Calculated properties

Task: estimate the r2SCAN result for Ti3Nb2 [I4/mmm] (remark: metallic, and in good metals electrons carry most of the heat).
Answer: bulk-to-shear modulus ratio 5.97, longitudinal wave velocity 4.78 km s⁻¹, transverse wave speed cT 1.77 km s⁻¹, Debye velocity 2.01 km s⁻¹, T_Debye 229 K and minimum lattice thermal conductivity κ_min 0.68 W/m·K
When Ti0.6Nb0.4 (alloy, Im-3m) is measured, the Debye temperature is 224 K (calorimetric, read from smoothed curve through measured alloy data).

Q: What does r2SCAN give for SrGeF6 [Fm-3m]?
A: The bulk-to-shear modulus ratio is 2.66, the longitudinal wave velocity is 5.21 km s⁻¹, the transverse wave speed cT is 2.61 km s⁻¹, the Debye velocity is 2.92 km s⁻¹, the T_Debye is 329 K and the minimum lattice thermal conductivity κ_min is 0.83 W/m·K.